Computed values

Within optB88-vdW//rev-vdW-DF2, the bimolecular surface reaction of Al(CH3)3Cl and MoO2Cl adsorbates to Al(CH3)2Cl and MoO2(CH3)Cl adsorbates on the (321) face of molybdenum (remark: this method puts whole depositions too far uphill) is found to have a reaction energy with each species adsorbed separately of -0.70 eV.
Within RPBE//rev-vdW-DF2, the reaction CH3CH(CH2)OH* → CH3C(CH2)OH* + H* on Ru(0001) (remark: not checked against measurements) is found to have a reaction energy with each species adsorbed separately of -0.18 eV.
The reaction O-SiH2I* + H → O-SiH2* + HI (ligand's removal by a hydrogen atom; following O-H* + SiH2I2 → O-SiH2I* + HI; the grafted Si is bonded to one O of the surface) on α-cristobalite SiO2(101) with a single-silanol density of 4.9 nm⁻² (1.63 nm² cell) was studied in HSE06-D3(BJ)//r2SCAN+rVV10 with a CCSD(T) cluster correction (remark: not checked against measurements), where its energy of reaction ΔE_r (reactants and products both separated) equals 0.41 eV.